Calculated properties

Lu2 O7 Si2 (P2_1/c, no. 14), (001) surface plane, outermost layer half a layer of O, subsurface Si, O, Lu, O, O, O, Lu, O, Si and 2 O, from the bulk band edges by DFT-HSE06 => EA 1.8 eV
Ca4 Mg1 S5 (Immm, no. 71), (105) surface plane, outermost layer Ca4 Mg1 S5, subsurface Ca4 Mg1 S5, from the bulk band edges by DFT-r2SCAN => EA 2.2 eV
Pd1 S4 U2 (Fdd2, no. 43), (111) surface plane, outermost layer half a layer of U, subsurface PdS, from the bulk band edges by DFT-r2SCAN => EA 3.6 eV
B1 Cl20 Cs3 Zr7 (R-3c, no. 167), (10-11) surface plane, outermost layer Cl, subsurface 2 Cl (out of ZrCl3), ZrCl2 (out of ZrCl4), ZrCl2 (out of ZrCl3) and Cl, from the bulk band edges by r²SCAN+rVV10 => EA 3.9 eV
ordered AgIn0.5Al0.5Te2 (I-4, no. 82), (101) surface plane, outermost layer Te, subsurface In, from the bulk band edges by r²SCAN+rVV10 => EA 4.2 eV
Sr2MgRhO6 (I4/m), (001) surface, ending in MgRhO4 over Sr2O2, from the bulk band edges by DFT-HSE06 => EA 5.7 eV
ScRhO3 (P21/c), (010) surface, ending in half a plane of O over Sc2O2, from the bulk band edges by DFT-r2SCAN => EA 3.7 eV
O3 Ti1 V1 (R3c, no. 161), (10-11) surface plane, outermost layer half a layer of O, subsurface V, O and Ti, from the bulk band edges by r²SCAN+U => EA 2.5 eV
ordered Ba0.5Sr0.5Nb2O6 (P4/mmm, no. 123), (001) surface plane, outermost layer half a layer of BaO2, subsurface Nb2O4, from the bulk band edges by DFT-r2SCAN => EA 3.6 eV
Na2GeTeO6 (P-31c), (11-24) surface, ending in NaO over GeTeO4, from the bulk band edges by DFT-HSE06 => EA 2.5 eV
cubic AlF3, (100) surface plane, outermost layer half a layer of F, subsurface AlF2, from the bulk band edges by DFT-HSE06 => EA 3.2 eV
B4 Ba5 F2 O10 (C2/c, no. 15), (001) surface plane, outermost layer 2 O, subsurface B and O, from the bulk band edges by DFT-HSE06 => EA 0.2 eV
MgHgZn2Se4 (I-42m), (102) surface, ending in MgHgZn2Se4 over MgHgZn2Se4, from the bulk band edges by DFT-HSE06 => EA 4.3 eV
In8As7P (F-43m), (110) surface, ending in In4As3P over In4As4, from the bulk band edges by r²SCAN+rVV10 => EA 4.9 eV
Br6 Na3 Y1 (P2_1/c, no. 14), (10-1) surface plane, outermost layer Br, subsurface Br, Br and Na, from the bulk band edges by DFT-HSE06 => EA 2.5 eV
K2LiAlP2 (Ibam), (011) surface, ending in P over K, from the bulk band edges by DFT-HSE06 => EA 1.5 eV
Al2 Ba1 O7 Sb2 (R32, no. 155), (01-12) surface plane, outermost layer SbO, subsurface O, from the bulk band edges by DFT-HSE06 => EA 2.1 eV
S1 Se1 Si1 (P2_1/c, no. 14), (100) surface plane, outermost layer Se, subsurface S, from the bulk band edges by DFT-HSE06 => EA 3.1 eV
Mg4 Mn1 Se1 Te4 (I-4, no. 82), (132) surface plane, outermost layer Mg, subsurface Mg2MnTe4Se, from the bulk band edges by r²SCAN+rVV10 => EA 3.3 eV
wurtzite BN, (11-20) surface plane, outermost layer BN, subsurface BN, from the bulk band edges by DFT-HSE06 => EA 0.8 eV [observed: BN (cubic, F-43m): electron affinity -0.3 eV]
Egyptian blue (CaCuSi4O10), (001) surface plane, outermost layer half a layer of Ca, subsurface CuO4, from the bulk band edges by DFT-HSE06 => EA 1.3 eV
wurtzite BP (P63mc), (10-10) surface, ending in BP over BP, from the bulk band edges by DFT-HSE06 => EA 3.5 eV
Ga2 In6 O8 Pt1 (Fm-3m, no. 225), (331) surface plane, outermost layer In2O (out of In3GaO), subsurface half a layer of O, 2 O, InGa (out of In3GaO) and Pt, from the bulk band edges by DFT-r2SCAN => EA 3.9 eV
Ba1 Bi2 Se4 (Cmcm, no. 63), (001) surface plane, outermost layer BaSe, subsurface Se, from the bulk band edges by r²SCAN+rVV10 => EA 3.8 eV
As1 Fe1 S1 (P2_1/c, no. 14), (010) surface plane, outermost layer AsS, subsurface Fe, from the bulk band edges by DFT-HSE06 => EA 4.3 eV
Gd5 O12 Y3 (I2_12_12_1, no. 24), (111) surface plane, outermost layer 3 O, subsurface 3 O and 3 O, from the bulk band edges by DFT-HSE06 => EA 1.4 eV
Ag1 Ga1 S1 Se1 (I2_12_12_1, no. 24), (101) surface plane, outermost layer Ag, subsurface S, from the bulk band edges by DFT-r2SCAN => EA 4.4 eV
B1 F1 Mg2 O3 (Pnma, no. 62), (110) surface plane, outermost layer half a layer of O, subsurface B, from the bulk band edges by DFT-r2SCAN => EA 1.0 eV
Ag1 Ba1 Sb1 (P6_3/mmc, no. 194), (10-11) surface plane, outermost layer half a layer of Ba, subsurface Ag, from the bulk band edges by r²SCAN+rVV10 => EA 2.2 eV
Ba2In2O5 (C2/c), (001) surface, ending in half a plane of BaO2 over In, from the bulk band edges by DFT-HSE06 => EA 3.7 eV
Sc2GeTe4 (C2/m), (20-1) surface, ending in Te over Sc, from the bulk band edges by DFT-HSE06 => EA 4.2 eV
Cd3 S1 Se2 (Cc, no. 9), (010) surface plane, outermost layer Cd2SeS, subsurface Cd2Se2, from the bulk band edges by DFT-HSE06 => EA 4.7 eV